formula & case & functional & remark & mean IE of the two faces [eV] & EA (average of both surfaces) [eV] & theoretical band gap E_g (counting any surface states) [eV] \\
\hline
free-standing (-101) slab of monoclinic (P21/c) ZrO2 with 8 cation layers & NH substituted for O on both faces, 3 per face per 35 Å² cell & r2SCAN+rVV10 & not checked against measurements; sensitive to the arrangement of H; the k-mesh can miss a band edge & 4.83 & 1.16 & 3.7 \\
a free-standing (001) film of 6 cation layers cut from tetragonal (P42/nmc) HfO2 & indexed on a 3.6 × 3.6 × 5.2 Å cell, with 2 HF taken up on each face per 25 Å² cell & r2SCAN+rVV10 & not checked against measurements; it may have no barrier to the lower form; sensitive to the arrangement of H; only metastable; the k-mesh can miss a band edge & 7.46 & 2.80 & 4.7 \\